Q: What does PBE+D3(BJ) give for tin platinum selenide (SnPtSe4) [C2/m, monoclinic]?
A: The a-axis lattice constant is 12.74 Å, the lattice constant b is 3.810 Å, the unit cell dimension c is 6.578 Å, the mass per unit volume is 7.605 g cm⁻³, the average nearest-neighbor distance is 2.563 Å and the angle between the a and c axes of the conventional cell is 120.6 degrees.

Q: What does DFT (PBEsol) give for a hafnium dopant on a dysprosium site in half-Heusler DyNiSb (x_Hf = 25%)?
A: The a-axis lattice constant is 6.216 Å, the mean distance between the dopant and its 4 nearest neighbours is 2.568 Å and the relative variation of the volume per atom is -2.369 %.

Q: What does DFT (PBEsol) give for a bromine dopant on a selenium site (site 2 of 3) in Mg2Hg2TeSe3 [R3m, rhombohedral] (1-in-12 replacement)?
A: The a-axis lattice constant is 4.406 Å, the unit cell dimension c is 42.19 Å, the mean distance between the dopant and its 4 nearest neighbours is 2.913 Å and the relative variation of the volume per atom is 1.692 %.

Q: What does DFT-LDA give for Sb substituting for Ge in GeSi7 [R3m] (1 in 4)?
A: The a-axis lattice constant is 3.864 Å, the mean distance between the dopant and its 4 nearest neighbours is 2.547 Å and the relative variation of the volume per atom is 1.196 %.

Q: What does DFT (PBE) give for an antimony dopant on a sulfur site in ordered CdS0.5Se0.5 [P3m1, trigonal] (1-in-9 replacement)?
A: The a-axis lattice constant is 4.336 Å, the unit cell dimension c is 6.997 Å, the mean distance between the dopant and its 4 nearest neighbours is 2.806 Å and the relative variation of the volume per atom is 1.977 %.

Task: estimate the DFT (PBE) result for a silver dopant on a cadmium site in ZrCd2 intermetallic [Fd-3m, cubic] (1-in-16 replacement).
Answer: a-axis lattice constant 7.988 Å, mean distance between the dopant and its 6 nearest neighbours 2.788 Å and relative variation of the volume per atom -0.499 %

Task: estimate the DFT (PBEsol) result for ordered CoGe0.5Si0.5 [P2_1, monoclinic].
Answer: a-axis lattice constant 4.475 Å, lattice constant b 4.476 Å, unit cell dimension c 4.486 Å, mass per unit volume 8.079 g cm⁻³, average nearest-neighbor distance 2.321 Å and angle between the a and c axes of the conventional cell 90.53 degrees

Task: estimate the DFT (PBEsol) result for HfTiSiGe [Pm].
Answer: a-axis lattice constant 5.152 Å, lattice constant b 3.741 Å, unit cell dimension c 6.735 Å and angle between the a and c axes of the conventional cell 90.24 degrees

Task: estimate the DFT (PBE) result for ScV2N2Br [P-6m2, hexagonal].
Answer: a-axis lattice constant 3.118 Å, unit cell dimension c 9.373 Å, mass per unit volume 5.362 g cm⁻³, average nearest-neighbor distance 2.113 Å and closest atom–atom distance 1.997 Å

Q: What does DFT-LDA give for InGa2As2Sb [P3m1, trigonal]?
A: The a-axis lattice constant is 4.178 Å and the unit cell dimension c is 10.25 Å.

Q: What does DFT (PBE) give for Al4HfZrC5 [Cm]?
A: The a-axis lattice constant is 5.789 Å, the lattice constant b is 3.342 Å and the unit cell dimension c is 13.82 Å.

Q: What does DFT (PBE) give for a bismuth dopant on a selenium site (site 4 of 4) in cadmium manganese selenide (CdMn3Se4) [P3m1, trigonal] (25% Bi doping, +2.4% biaxial strain in the (0001) plane)?
A: The a-axis lattice constant is 4.356 Å, the unit cell dimension c is 14.09 Å, the mean distance between the dopant and its 4 nearest neighbours is 2.812 Å and the relative variation of the volume per atom is 5.197 %.

Task: estimate the PBE+D3(BJ) result for Sb4SeS5 [P1].
Answer: a-axis lattice constant 3.903 Å, lattice constant b 6.759 Å and unit cell dimension c 9.396 Å

Q: What does DFT (PBEsol) give for an arsenic dopant on a selenium site in CuCNSe [R3m, rhombohedral] (1-in-8 replacement)?
A: The a-axis lattice constant is 3.974 Å, the unit cell dimension c is 16.75 Å, the ⟨dNN⟩ at the dopant site is 1.878 Å and the relative variation of the volume per atom is -0.661 %.

Task: estimate the DFT (PBEsol) result for an arsenic dopant on a tin site (site 3 of 4) in ordered Sn0.5Ge0.25Si0.25 [P3m1, trigonal] (1-in-16 replacement).
Answer: a-axis lattice constant 4.247 Å, unit cell dimension c 14.04 Å, mean distance between the dopant and its 4 nearest neighbours 2.617 Å and relative variation of the volume per atom -0.923 %

Q: What does r2SCAN+rVV10 give for an arsenic dopant on a sulfur site (3-fold site) in lead mercury sulfide (PbHgS2) [R3m, rhombohedral] (x_As = 7.14%)?
A: The a-axis lattice constant is 4.067 Å, the unit cell dimension c is 22.55 Å, the mean distance between the dopant and its 3 nearest neighbours is 2.607 Å and the relative variation of the volume per atom is 0.303 %.